Computed values

Task: estimate the GGA-PBEsol result for interstitially dissolved nitrogen at the asymmetric 70° boundary between (10 6̄ 4̄ 1) and (8 6̄ 2̄ 9̄) facing planes in hcp ruthenium (rank 42 among 130 sites, lowest MLIP energy first, solute density 0.99 nm⁻²) (remark: not checked against measurements).
Answer: solute segregation energy with respect to the most stable solute site in bulk Ru (negative for attraction) -1.14 eV